DFT results

| Formula | Symmetry | Method | Result |
|---|---|---|---|
| VCoGa2 | P4/mmm | r2SCAN | interband ε2 (0.5 eV) 62; interband ε2 (0.75 eV) 53; interband ε2 (1 eV) 41; interband ε2 (1.25 eV) 29; interband ε2 (1.5 eV) 23; interband ε2 (2 eV) 18 |
| Nb5Mo4Rh | P4/mmm | r2SCAN | interband ε2 (3 eV) 20; interband ε2 (5 eV) 19 |
| LaNb2O6 | C2/m | r2SCAN | interband ε2 (0.5 eV) 0.00; interband ε2 (0.75 eV) 0.83; interband ε2 (1 eV) 3.1; interband ε2 (1.25 eV) 3.8; interband ε2 (1.5 eV) 0.94; interband ε2 (2 eV) 2.6 |
| In4SnTe5 | I4/mmm | r2SCAN+rVV10 | interband ε2 (3 eV) 17; interband ε2 (5 eV) 5.6 |
| BaPd2Si | P63/mmc | r2SCAN | interband ε2 (0.5 eV) 6.0; interband ε2 (0.75 eV) 3.8; interband ε2 (1 eV) 5.6; interband ε2 (1.25 eV) 6.7; interband ε2 (1.5 eV) 9.2; interband ε2 (2 eV) 8.2 |
| YbPd3B | Pm-3m | r2SCAN | interband ε2 (3 eV) 7.6; interband ε2 (5 eV) 5.0 |
| CsCl-type YAu | - | r2SCAN | interband ε2 (3 eV) 6.5; interband ε2 (5 eV) 6.9 |
| MnNi2Rh | P4/mmm | r2SCAN | interband ε2 (3 eV) 18; interband ε2 (5 eV) 6.0 |
| Ba2AuAl4Si3 | P-4m2 | r2SCAN | interband ε2 (0.5 eV) 64; interband ε2 (0.75 eV) 32; interband ε2 (1 eV) 28; interband ε2 (1.25 eV) 27; interband ε2 (1.5 eV) 27; interband ε2 (2 eV) 20 |
| LaZn2Ga2 | I4/mmm | r2SCAN | interband ε2 (0.5 eV) 15; interband ε2 (0.75 eV) 22; interband ε2 (1 eV) 30; interband ε2 (1.25 eV) 28; interband ε2 (1.5 eV) 23; interband ε2 (2 eV) 23 |
| YScIr2Ge4 | Immm | r2SCAN | interband ε2 (0.5 eV) 44; interband ε2 (0.75 eV) 32; interband ε2 (1 eV) 24; interband ε2 (1.25 eV) 18; interband ε2 (1.5 eV) 16; interband ε2 (2 eV) 15 |
| BaCu3Sb2 | C2/m | r2SCAN | interband ε2 (3 eV) 14; interband ε2 (5 eV) 7.2 |
| La2Pd3CuGa4 | P-4m2 | r2SCAN | interband ε2 (0.5 eV) 82; interband ε2 (0.75 eV) 48; interband ε2 (1 eV) 35; interband ε2 (1.25 eV) 26; interband ε2 (1.5 eV) 21; interband ε2 (2 eV) 13 |
| Sc2TiMnSi2 | P-4m2 | r2SCAN | interband ε2 (0.5 eV) 36; interband ε2 (0.75 eV) 32; interband ε2 (1 eV) 25; interband ε2 (1.25 eV) 22; interband ε2 (1.5 eV) 25; interband ε2 (2 eV) 17 |
| NiPdIn2 | Fm-3m | r2SCAN | interband ε2 (0.5 eV) 1.7; interband ε2 (0.75 eV) 1.2; interband ε2 (1 eV) 0.88; interband ε2 (1.25 eV) 2.5; interband ε2 (1.5 eV) 5.2; interband ε2 (2 eV) 13 |
| TaAl5 | P6322 | r2SCAN | interband ε2 (0.5 eV) 60; interband ε2 (0.75 eV) 39; interband ε2 (1 eV) 32; interband ε2 (1.25 eV) 31; interband ε2 (1.5 eV) 31; interband ε2 (2 eV) 27 |
| CuAu6Al | I4/mmm | r2SCAN | interband ε2 (3 eV) 8.4; interband ε2 (5 eV) 4.7 |
| Zr5HgIn4 | P4/mmm | r2SCAN | interband ε2 (0.5 eV) 46; interband ε2 (0.75 eV) 32; interband ε2 (1 eV) 25; interband ε2 (1.25 eV) 19; interband ε2 (1.5 eV) 16; interband ε2 (2 eV) 16 |
| Mg5PdGa4 | P4/mmm | r2SCAN | interband ε2 (0.5 eV) 152; interband ε2 (0.75 eV) 87; interband ε2 (1 eV) 42; interband ε2 (1.25 eV) 19; interband ε2 (1.5 eV) 12; interband ε2 (2 eV) 5.8 |
| Ta5Ru | C2/m | r2SCAN | interband ε2 (0.5 eV) 64; interband ε2 (0.75 eV) 35; interband ε2 (1 eV) 33; interband ε2 (1.25 eV) 33; interband ε2 (1.5 eV) 31; interband ε2 (2 eV) 27 |
| LiPtAl2 | Fm-3m | r2SCAN | interband ε2 (0.5 eV) 30; interband ε2 (0.75 eV) 21; interband ε2 (1 eV) 8.6; interband ε2 (1.25 eV) 3.3; interband ε2 (1.5 eV) 1.8; interband ε2 (2 eV) 0.81 |
| La2Ni2Ge3 | Cmcm | r2SCAN | interband ε2 (3 eV) 14; interband ε2 (5 eV) 11 |
| BaIrGa3 | Imma | r2SCAN | interband ε2 (3 eV) 14; interband ε2 (5 eV) 6.9 |
| Au2In3Sn | R3m | r2SCAN | interband ε2 (3 eV) 9.1; interband ε2 (5 eV) 3.5 |